{"compound": "HfSiO4", "space_group": "I41/amd", "system": "Si on Hf's site next to interstitial H, charge +1, atom: Si with 5 O at 1.69 to 1.96 Å and 1 Si at 2.53 Å, part of the defect", "method": "HSE06 ΔSCF on r²SCAN geometries", "remark": "such values missed their lab check; the frozen core may make Si's shifts 10 to 20% too large", "Si 2p core-level shift relative to the perfect crystal [eV]": 2.72}
{"compound": "3C-silicon carbide", "space_group": "F-43m", "system": "Mn(Si) center, 3C polytype, charge -1, spin 2, about Cs symmetry, nucleus: Si with 4 C at 1.83 to 1.89 Å, 3.11 Å from the atom with the most spin", "method": "HSE", "remark": "the isotropic part lacks core polarization", "²⁹Si isotropic hyperfine coupling constant [MHz]": -7.05, "anisotropic ²⁹Si hyperfine constant b (A∥ = a + 2b) [MHz]": -0.50}